Computed values

Formula	Space group	Case	Functional	Remark	Result
GaN	-	v_{Ga}–B_{Ga} center, charge -2, spin 1/2, about C1 symmetry, nucleus: N with 1 B at 1.66 Å and 3 Ga at 1.99 to 2.00 Å, 2.5 Å from the atom with the most spin	PBEsol on HSE06 geometries	-	¹⁴N Fermi contact hyperfine constant 13.1 MHz; ¹⁴N anisotropic hyperfine constant b (A∥ = a + 2b) 3.38 MHz; CQ(¹⁴N) 0.67 MHz; spin density integrated over the atom's Voronoi cell 0.066 electrons
β-Si3N4	P63/m	Ge on N's site, charge -2, spin 1/2, on the N site with 3 Si at a mean 1.74 Å, about Cs symmetry, nucleus: N with 3 Si at 1.67 to 1.83 Å, 1.83 Å from the atom with the most spin, mean of 2 alike	r²SCAN on HSE06 geometries	this charge is never the stable one; in a test radical the isotropic part was over 25% off the all-electron value	¹⁴N Fermi contact hyperfine constant 69.2 MHz; ¹⁴N anisotropic hyperfine constant b (A∥ = a + 2b) 3.82 MHz
orthorhombic Si2N2O	#36	C_{N}, charge 0, spin 1/2, about C1 symmetry, nucleus: N with 3 Si at 1.72 to 1.73 Å, 2.82 Å from the atom with the most spin	DD-PBE0 on HSE06 geometries	-	¹⁴N Fermi contact hyperfine constant 7.25 MHz; ¹⁴N anisotropic hyperfine constant b (A∥ = a + 2b) 1.55 MHz; CQ(¹⁴N) -2.19 MHz; spin density integrated over the atom's Voronoi cell 0.028 electrons